DFT results

PBE0-D3(BJ)/SMD//B3LYP-D4 predicts that the cleavage of the Si–C bond in SiF3-CH(SiH3)2 (model cluster for SiC or SiCO) by aqueous HF2⁻ (3 further explicit waters, etchant at 1 mol/L, associative path) (remark: this method missed its lab check) has an activation free energy at 25 °C (largest rise from the reactants or any earlier minimum) of 106.4 kJ mol⁻¹ and a decadic logarithm of the Eyring–Polanyi rate per bond in s⁻¹ at 25 °C with etchant at 1 mol dm⁻³ of -5.8.

r²SCAN-D4/SMD//B3LYP-D4 gives the aqueous oxidation of the Si-H bond of SiH(SiH3)2-H (a cluster model of silicon) by H2O2 with HCl (3 further explicit waters, etchant at 1 mol/L, its parts already together, one-step oxidation) (remark: this method missed its lab check) an activation free energy at 25 °C (largest rise from the reactants or any earlier minimum) of 86.3 kJ mol⁻¹ and a log10 of the Eyring rate constant per bond (s⁻¹) at 25 °C and 1 M preassociated etchant of -2.3.

ωB97M-V/C-PCM//B3LYP-D4 gives the aqueous cleavage of the Si-C bond of SiF3-CH3 (a cluster model of a low-k organosilicate) by F⁻ (2 further explicit waters, etchant at 1 mol/L, associative path) (remark: this method missed its lab check) an activation free energy at 25 °C (largest rise from the reactants or any earlier minimum) of 128.1 kJ mol⁻¹ and a decadic logarithm of the Eyring–Polanyi rate per bond in s⁻¹ at 25 °C with etchant at 1 mol dm⁻³ of -9.6.

r²SCAN-D4/SMD//B3LYP-D4 predicts that Si–N bond cleavage by aqueous OH⁻ in the silicon nitride cluster model Si(NH2)2F-NH2 (3 further explicit waters, etchant at 1 mol/L, associative path) (remark: this method missed its lab check; ωB97M-V's Si-N barriers are far below those from measured etch rates) has an activation free energy at 25 °C (largest rise from the reactants or any earlier minimum) of 57.7 kJ mol⁻¹ and a decadic logarithm of the Eyring–Polanyi rate per bond in s⁻¹ at 25 °C with etchant at 1 mol dm⁻³ of 2.7.

PBE0-D3(BJ)/SMD//B3LYP-D4 gives the aqueous cleavage of the Si-O bond of Si(CH3)-O at a corner of the cage Si4O6, whose other corners bear H (a cluster model of a low-k organosilicate) by water (3 further explicit waters, in pure water, an alternative to the lowest path found, associative path) (remark: this method missed its lab check) an activation free energy at 25 °C (largest rise from the reactants or any earlier minimum) of 92.2 kJ mol⁻¹.

DLPNO-CCSD(T)/CBS//B3LYP-D4 plus ωB97M-V/SMD solvation predicts that Si–Si oxidation by HO2⁻(aq) in silicon modeled as the Si(SiH3)2(OH)-SiH3 cluster (3 further explicit waters, etchant at 1 mol/L, multistep oxidation) (remark: this method missed its lab check) has an activation free energy at 25 °C (largest rise from the reactants or any earlier minimum) of 37.2 kJ mol⁻¹ and a decadic logarithm of the Eyring–Polanyi rate per bond in s⁻¹ at 25 °C with etchant at 1 mol dm⁻³ of 6.3.

PBE0-D3(BJ)/SMD//B3LYP-D4 predicts that the breaking of the P–O linkage by HF in water for phosphosilicate glass modeled as the PO(OH)2-OSi(OH)3 cluster (3 further explicit waters, etchant at 1 mol/L, an alternative to the lowest path found, associative path) (remark: this method missed its lab check) has an activation free energy at 25 °C (largest rise from the reactants or any earlier minimum) of 118.2 kJ mol⁻¹.

r²SCAN-D4/SMD//B3LYP-D4 predicts that Ti–N bond scission by NH3(aq) in the Ti(OH)3-NHTi(OH)3 cluster model of an oxidized Ti nitride surface (3 further explicit waters, etchant at 1 mol/L, a path on which the metal first binds the new group) (remark: this method missed its lab check; the metal has fewer neighbors than in many solids, so may react far more easily than its film; the metal may hold too few waters; ωB97M-V's barriers on metals are below measured ones; forms with a further bridge, which can be much lower, were left out) has an activation free energy at 25 °C (largest rise from the reactants or any earlier minimum) of 45.5 kJ mol⁻¹ and a decadic logarithm of the Eyring–Polanyi rate per bond in s⁻¹ at 25 °C with etchant at 1 mol dm⁻³ of 4.8.

ωB97M-V/C-PCM//B3LYP-D4 predicts that the aqueous cleavage of the Si-O bond of Si(OH)2-O in the ring Si(OH)2O(Si(OH)2O)3 (a cluster model of SiO2) by water (helped by H3PO4) (3 further explicit waters, etchant at 1 mol/L, an alternative to the lowest path found, associative path) (remark: this method missed its lab check) has an activation free energy at 25 °C (largest rise from the reactants or any earlier minimum) of 93.4 kJ mol⁻¹.

r²SCAN-D4/SMD//B3LYP-D4 predicts that the aqueous cleavage of the Si-N bond of Si(NHSiH3)2(OH)-NHSiH3 (a cluster model of silicon nitride) by water (helped by H3PO4) (3 further explicit waters, etchant at 1 mol/L, associative path) (remark: this method missed its lab check; ωB97M-V's Si-N barriers are far below those from measured etch rates) has an activation free energy at 25 °C (largest rise from the reactants or any earlier minimum) of 54.8 kJ mol⁻¹ and a decadic logarithm of the Eyring–Polanyi rate per bond in s⁻¹ at 25 °C with etchant at 1 mol dm⁻³ of 3.2.

r²SCAN-D4/SMD//B3LYP-D4 predicts that the aqueous cleavage of the Ge-Ge bond of Ge(GeH3)(OH)2-GeH3 (a cluster model of germanium) by water (helped by ethylenediamine) (3 further explicit waters, etchant at 1 mol/L, associative path) (remark: this method missed its lab check; ωB97M-V's barriers for Ge and SiGe are far above those from measured etch rates) has an activation free energy at 25 °C (largest rise from the reactants or any earlier minimum) of 74.1 kJ mol⁻¹ and a decadic logarithm of the Eyring–Polanyi rate per bond in s⁻¹ at 25 °C with etchant at 1 mol dm⁻³ of -0.2.

LC-ωPBE-D3(BJ)/SMD//B3LYP-D4 predicts that water-induced Si–O bond rupture facilitated by aqueous HF in the organosilicate low-k model compound Si(CH3)3-OSiH3 (3 further explicit waters, etchant at 1 mol/L, direct path with no adduct) (remark: this method missed its lab check) has an activation free energy at 25 °C (largest rise from the reactants or any earlier minimum) of 109.7 kJ mol⁻¹ and a decadic logarithm of the Eyring–Polanyi rate per bond in s⁻¹ at 25 °C with etchant at 1 mol dm⁻³ of -6.4.

r²SCAN-D4/SMD//B3LYP-D4 gives aqueous-phase scission of the yttrium–oxygen bond in YCl2(H2O)-OY(OH)2(H2O) (a molecular model for Y2O3) by the HF2⁻ ion (3 further explicit waters, etchant at 1 mol/L, a path on which the metal first binds the new group) (remark: this method missed its lab check; the metal has fewer neighbors than in many solids, so may react far more easily than its film; the metal may hold too few waters; ωB97M-V's barriers on metals are below measured ones; forms with a further bridge, which can be much lower, were left out) an activation free energy at 25 °C (largest rise from the reactants or any earlier minimum) of 45.7 kJ mol⁻¹ and a decadic logarithm of the Eyring–Polanyi rate per bond in s⁻¹ at 25 °C with etchant at 1 mol dm⁻³ of 4.8.

ωB97M-V/C-PCM//B3LYP-D4 predicts that Si–N bond cleavage in SiH3–NHSiH3 (cluster model of H-rich nitride or polysilazane) by HF with H3O⁺ in aqueous solution (3 further explicit waters, etchant at 1 mol/L, its parts already together, an alternative to the lowest path found, associative path) (remark: this method missed its lab check; rough, as a constrained structure stands in for a saddle; ωB97M-V's Si-N barriers are far below those from measured etch rates) has an activation free energy at 25 °C (largest rise from the reactants or any earlier minimum) of 24.9 kJ mol⁻¹.

r²SCAN-D4/SMD//B3LYP-D4 predicts that Si–Si bond cleavage in the SiGe cluster model SiH(GeH3)(SiH3)-SiH3 by OH⁻ in aqueous solution (3 further explicit waters, etchant at 1 mol/L, associative path) (remark: this method missed its lab check) has an activation free energy at 25 °C (largest rise from the reactants or any earlier minimum) of 66.6 kJ mol⁻¹ and a decadic logarithm of the Eyring–Polanyi rate per bond in s⁻¹ at 25 °C with etchant at 1 mol dm⁻³ of 1.1.

LC-ωPBE-D3(BJ)/SMD//B3LYP-D4 gives aqueous-phase scission of the gallium–phosphorus bond in Ga(OH)2(H2O)-PH2 (a molecular model for GaP) by the OH⁻ ion (1 further explicit water, etchant at 1 mol/L, hydrolysis) (remark: this method missed its lab check; the metal has fewer neighbors than in many solids, so may react far more easily than its film; the metal may hold too few waters; with so few waters the separated reactants lie too high, so the etchant seems too reactive; ωB97M-V's barriers on metals are below measured ones) an activation free energy at 25 °C (largest rise from the reactants or any earlier minimum) of 107.4 kJ mol⁻¹ and a decadic logarithm of the Eyring–Polanyi rate per bond in s⁻¹ at 25 °C with etchant at 1 mol dm⁻³ of -6.0.